Computed values

Q: What does r2SCAN+rVV10 give for Mo2WTe4Se2 (P3m1, #156)?
A: The avg. Bader vol. (W) is 16.4 Å3, the avg. Bader vol. (Mo) is 15.2 Å3, the avg. Bader vol. (Te) is 30.0 Å3 and the avg. Bader vol. (Se) is 27.4 Å3.

Task: estimate the r2SCAN+U+rVV10 shifted to the HSE06 gap result for Fe2CdI8 (C2/m, #12).
Answer: computed absorption onset relative to the band gap 0.08 eV, direct absorption onset at α = 10 μm⁻¹ 2.25 eV, coefficient of direct absorption for 589 nm light 0.45 per μm and ideal solar cell efficiency for a 0.5 μm thick absorber with direct absorption only 19.3 %

Q: What does r2SCAN give for Pt2CaSi2 (I4/mmm, #139)?
A: The unscreened Drude plasma frequency ħω_p is 6.35 eV, the unscreened plasma energy (minimum over polarisation directions) is 3.96 eV, the lowest plasmon energy is 16.76 eV, the localised surface plasmon Q factor (−ε_1/ε_2) for 633 nm light is 0.67, the solar energy absorption of an opaque layer is 30 % and the visible light transmission (VLT) through a 10 nm film is 26 %.

Task: estimate the r2SCAN result for Rh5Mg2Ge (Pbam, #55).
Answer: imaginary dielectric function ε_2 (interband only) at 3 eV 12 and imaginary dielectric function ε_2 (interband only) at 5 eV 5.1

Task: estimate the r2SCAN result for Mg6ScCa5 (Immm, #71).
Answer: unscreened Drude plasma frequency ħω_p 4.22 eV, unscreened plasma energy (minimum over polarisation directions) 4.04 eV, lowest plasmon energy 10.02 eV, localised surface plasmon Q factor (−ε_1/ε_2) for 633 nm light 0.72, solar energy absorption of an opaque layer 33 % and visible light transmission (VLT) through a 10 nm film 42 %

Q: What does r2SCAN+rVV10 give for La6SbSe3S2 (C2/m, #12)?
A: The elastic stiffness constant C44 is 78.7 GPa, the elastic stiffness constant C55 is 31.3 GPa, the elastic stiffness constant C66 is 25.1 GPa, the elastic stiffness constant C15 is 24.2 GPa, the elastic stiffness constant C25 is -13.2 GPa and the elastic stiffness constant C35 is -10.9 GPa.

Q: What does r2SCAN give for CaFeAl3 (Pm-3m)?
A: The optical reflectivity R at 450 nm is 49 %, the optical reflectivity R at 550 nm is 46 %, the optical reflectivity R at 633 nm is 45 % and the optical reflectivity R at 650 nm is 44 %.

Q: What does HSE06 give for Rh2RuNi (Pmmm, #47)?
A: The computed band gap is 0.00 eV.

Task: estimate the r2SCAN result for Eu2H2ICl (P4mm, #99).
Answer: nearest-neighbour bond length d(Eu–H) 2.38 Å, nearest-neighbour bond length d(Eu–Cl) 3.02 Å and nearest-neighbour bond length d(Eu–I) 3.36 Å

Q: What does r2SCAN+rVV10 give for Bi5Se5S2 (C2/m)?
A: The DOS at E_F is 0.30 per eV per atom.

Q: What does r2SCAN+rVV10 give for Dy3CeK4S8 (R-3m, #166)?
A: The mean atomic volume is 26.0 Å³/atom.

Task: estimate the r2SCAN result for Pd5ScAs (P4/mmm, #123).
Answer: elastic shear modulus 61.1 GPa, Young's modulus 163 GPa, Poisson ratio 0.33, mass density 9.66 g/cm³, bulk modulus B 160 GPa and universal anisotropy index A^U 0.16